Computed values

We ran HSE06 on the Ge_Al–O_N complex in w-aluminium nitride (charge +1, spin 1/2, about Cs symmetry, nucleus: Al with 1 O at 1.83 Å and 3 N at 1.86 to 1.89 Å, 3.29 Å from the atom with the most spin, mean of 2 alike) (remark: this charge is never the stable one; the isotropic part lacks core polarization) and found that its aluminum-27 A-tensor principal value closest to zero is -3.21 MHz, its principal ²⁷Al hyperfine coupling of second-largest magnitude is -5.14 MHz and its largest-magnitude principal component of A(²⁷Al) is -5.69 MHz. We ran HSE06 on Tc_Al in alpha-aluminum(III) oxide (R-3c) (charge +1, spin 3/2, about C3 symmetry, nucleus: Al with 6 O at 1.85 to 1.97 Å, 3.3 Å from the atom with the most spin, mean of 3 alike) (remark: the isotropic part lacks core polarization) and found that its aluminum-27 A-tensor principal value closest to zero is 3.50 MHz, its principal ²⁷Al hyperfine coupling of second-largest magnitude is 3.65 MHz and its largest-magnitude principal component of A(²⁷Al) is 5.91 MHz.